Calculated properties

Compound, Space group, Functional, Result
Fr2KAsH2F4, I4/mmm, DFT-PBEsol, elastic constant C13 14.08 GPa; elastic constant C33 44.95 GPa; elastic constant C44 12.31 GPa; Poisson's ratio (Hill average) 0.273; longitudinal speed of sound in a polycrystal 3.033 km/s; transverse speed of sound in a polycrystal 1.695 km/s
SrCaMg4Zn2Sn2, Amm2, DFT (LDA), density of states within about 0.2 eV of the Fermi level 0.397 states/eV per atom